the reaction HCOOH* + F* → HCOO* + HF* on Mo(110) precovered with 10.7 F per nm², 1.12 nm² cell by r2SCAN+rVV10//rev-vdW-DF2 (remark: the same calculation in rev-vdW-DF2 missed its lab check on clean surfaces' barriers; the layer rearranges into a higher form than its reference, and a lower one may exist; the layer has a lower arrangement that the search missed) → E_a relative to separately adsorbed reactants 0.54 eV
interstitial N in a stack of orthorhombic Hf0.5Zr0.5O2 between TiN(111) electrodes with 5.6 more O per nm², 1.4 Å from the outermost electrode layer at interface 2, areal density 6.3×10¹³ cm⁻² by HSE06 (remark: one site in one model; the defect moves or rebonds away from this site; run without spin; only its sign was checked against measurements) → shift in electron barrier height (positive if the EWF increases) 0.37 eV